First-principles data

Task: estimate the r2SCAN result for SnGeHfO6 in P312, #149 (remark: without LO-TO splitting).
Answer: top optical phonon 727 cm-1

Task: estimate the vdW-DF3-opt1 result for CdHgTl2Cl2 in P-4m2, #115 (remark: doubtful).
Answer: density of states within about 0.4 eV of the Fermi level 0.085 states/eV per atom

Task: estimate the PET-MAD-S 1.6 (machine-learned potential) result for In3AlAs3N in R3m, #160.
Answer: energy of formation -0.3 eV/atom

Task: estimate the PET-OMat-S (machine-learned potential) result for NaLi2PBr6 in R-3, #148.
Answer: elastic constant C44 8.09 GPa, Poisson's ratio (Hill average) 0.225, longitudinal speed of sound in a polycrystal 3.033 km/s, transverse speed of sound in a polycrystal 1.807 km/s and elastic Debye temperature 197.7 K

Q: What does PET-OMat-S (machine-learned potential) give for Nb3Mo5 in Amm2?
A: The lowest optical phonon at the zone centre (negative if imaginary) is 136.9 cm⁻¹.

Q: What does optB88-vdW give for TiWGe in I4mm, #107?
A: The volume is 16 Å³/atom.

Task: estimate the WC result for BaAg2VS4 in I222, #23.
Answer: net moment 0.1 μB/atom

Q: What does PBEsol give for Nb5Mo3 in P4/mmm, #123 (at 4.5 GPa)?
A: The volume is 16 Å³/atom.